We ran HSE06 hybrid DFT on Sn on Si's site next to interstitial F in α-quartz SiO2 in P3221 (charge 0, spin 1/2, about C1 symmetry, nucleus: Si with 4 O at 1.60 to 1.62 Å, 3.81 Å from the atom with the most spin) (remark: HSE06, which gave the structure, may spread the hole too far; the isotropic part lacks core polarization) and found that its ²⁹Si isotropic hyperfine coupling constant is 0.34 MHz and its axial component b of the ²⁹Si hyperfine tensor (A∥ = a + 2b) is -0.37 MHz.
We ran r²SCAN on HSE06 geometries on C on N's site next to a vacancy of N in Si2N2O in Cmc21 (charge +3, spin 1/2, about C1 symmetry, nucleus: Si with 1 O at 1.62 Å, 2 N at 1.70 to 1.73 Å and 1 C at 1.85 Å, 1.85 Å from the atom with the most spin) (remark: the isotropic part lacks core polarization) and found that its ²⁹Si isotropic hyperfine coupling constant is 29.3 MHz and its axial component b of the ²⁹Si hyperfine tensor (A∥ = a + 2b) is -0.43 MHz.
When the point defect Mn_Si in silicon (Si) (charge +1, spin 1, about Td symmetry, nucleus: Si with 4 Si at 2.36 Å, 5.95 Å from the atom with the most spin, mean of 12 alike) is calculated with DD-PBE0 on HSE06 geometries (remark: may be spin-contaminated; the isotropic part lacks core polarization), the ²⁹Si isotropic hyperfine coupling constant is 1.81 MHz and the axial component b of the ²⁹Si hyperfine tensor (A∥ = a + 2b) is 1.29 MHz.
We ran DD-PBE0 on HSE06 geometries on the Ge_Si-H_i complex in β-silicon nitride in No. 176 (charge 0, spin 1/2, about Cs symmetry, nucleus: Si with 4 N at 1.71 to 1.77 Å, 2.77 Å from the atom with the most spin, mean of 2 alike) (remark: this charge is never the stable one; the isotropic part lacks core polarization) and found that its ²⁹Si isotropic hyperfine coupling constant is 1.40 MHz and its axial component b of the ²⁹Si hyperfine tensor (A∥ = a + 2b) is -1.06 MHz.
We ran HSE06 hybrid DFT on the point defect N_i in 4H-silicon carbide (4H polytype, charge +2, spin 1/2, about Cs symmetry, nucleus: Si with 4 C at 1.84 to 1.90 Å, 2.67 Å from the atom with the most spin) (remark: the isotropic part lacks core polarization) and found that its ²⁹Si isotropic hyperfine coupling constant is -32.2 MHz and its axial component b of the ²⁹Si hyperfine tensor (A∥ = a + 2b) is -13.6 MHz.
We ran DD-PBE0 on HSE06 geometries on the B_Ge-V_Si complex in zinc-blende Si0.5Ge0.5 (an ordered alloy, charge 0, spin 1/2, about Cs symmetry, nucleus: Si with 4 Ge at 2.40 to 2.41 Å, 6.08 Å from the atom with the most spin, mean of 2 alike) (remark: the isotropic part lacks core polarization) and found that its ²⁹Si isotropic hyperfine coupling constant is -12.5 MHz and its axial component b of the ²⁹Si hyperfine tensor (A∥ = a + 2b) is -2.55 MHz.